Calculated properties

## CsKS(100) slab [No. 129], 12.6 Å thick
PBEsol results
E_vac − E_CBM: 1.22 eV